crystal  space group  case  method  remark  result  experimental value
Ga2 In2 N5 Sb1  R3m, no. 160  -  TASK  -  computed band gap 0.00 eV  -
Cs1 Sc1 Se2  P$\bar{3}$m1, no. 164  -  G0W0+BSE  -  index of refraction at 589 nm (excitons included) 2.519  -
RbLi2P  R-3m  -  PBEsol+D3(BJ)  without LO-TO splitting  highest Γ-point phonon frequency 478 cm^-1  -
LiNbO2  P63/mmc  -2% biaxial strain in the (10-10) plane  HSE06  without LO-TO splitting  highest Γ-point phonon frequency 752 cm^-1  -
Cd1 Hg1 Te3 Zn1  Cm, no. 8  -  DD-r2SCANH  -  computed lowest direct bandgap 1.206 eV  -
S6 Se1 Sn4 Te1  Pm, no. 6  -  HISS+SOC  doubtful  computed band gap 0.47 eV  -
Fe1 O1 Sr3  Pm$\bar{3}$m, no. 221  -  r2SCAN  doubtful: the run may have ended in a false, metastable or unconverged electronic or spin state  maximum zone-centre phonon frequency ω$_{max}$ of the modelled cell 237.7 cm^-1  -
Ge1 Mn1 Sn1 Te4  Cm, no. 8  -  r2SCAN  -  magnetic moment per atom 0.57 Bohr magnetons per atom  -
Al1 B1 Ga3 P5  Imm2, no. 44  -  HSE06  -  computed band gap 1.45 eV  -
hexagonal FeGe  P6/mmm  -3.6% uniaxial strain along [1-100], other dimensions held  r2SCAN+rVV10  -  electronic density of states near the Fermi level (within about 0.2 eV) 0.560 states/eV per atom; spin polarization P close to the Fermi level -2.12 %; highest spin moment of any atom 2.263 Bohr magnetons; E$_{strained}$ − E$_{unstrained}$ 16.63 meV atom⁻¹; tension-positive uniaxial stress -10.35 GPa  unstrained FeGe (hexagonal, P6/mmm): ordered moment 1.7 μB (for Fe, neutron diffraction)
Al2Sn4O11  P-1  -  SevenNet-0+D3(BJ) (machine-learned potential)  -  volume per atom 12.7 Å³ per atom  -
Ge2 Hf1 O8 Sn1  Pmmm, no. 47  -  r2SCAN+rVV10  -  volume per atom 10.7 Å³ per atom  -
B1 Li2 N2 Rb1  I4/mmm, no. 139  -  PBEsol  without LO-TO splitting  highest Γ-point phonon frequency 1664 cm^-1  -
Ga1 V1 Zn2  P4/mmm, no. 123  -  PBEsol  without LO-TO splitting  highest Γ-point phonon frequency 278 cm^-1  -
Br1 F2 Rb1  R$\bar{3}$m, no. 166  -1.5% (0001) biaxial strain  r2SCAN  -  static k value 5.0  -
Co1 Ni4 Pd1  Cmmm, no. 65  +2.25% (001) biaxial strain  EAM (force field)  without LO-TO splitting  highest Γ-point phonon frequency 288 cm^-1  -
ordered GaP$_{0.2}$As$_{0.8}$  I$\bar{4}$m2, no. 119  keeping the In$_5$PAs$_4$ lattice  PET-OMAD-S+D3(BJ) (machine-learned potential)  -  lowest optical phonon frequency at Γ (imaginary shown as negative) 55.95 cm^-1  -
Cs1 Li2 Sb1  Fm$\bar{3}$m, no. 225  -  r2SCAN  -  formation energy -0.45 eV per atom  -
Cd3 S1 Te2  P$\bar{3}$m1, no. 164  -  MS-B86bl  -  formation energy -0.28 eV per atom  -
Al2 Ga1 Lu1 N4  Pmm2, no. 25  -  r2SCAN  -  direction-averaged hole mass m$_h$ (harmonic mean) 1.794 mₑ  -
Pb1 S5 Sn4  C2/m, no. 12  -  PBEsol  without LO-TO splitting  highest Γ-point phonon frequency 217 cm^-1  -
Cu1 Ge2 Hf1 Pd1  I$\bar{4}$m2, no. 119  -  r2SCAN  -  electronic density of states near the Fermi level (within about 0.2 eV) 0.245 states/eV per atom  -
Al2 Eu1 Ni1 Zn1  I4mm, no. 107  -  PET-OMat-S (machine-learned potential)  without LO-TO splitting  highest Γ-point phonon frequency 301 cm^-1  -
Al1 Au1 Ti1  I4mm, no. 107  -  LDA  -  electronic density of states near the Fermi level (within about 0.2 eV) 0.562 states/eV per atom; ⟨v$_F$⟩ 3.853 10⁵ m/s  -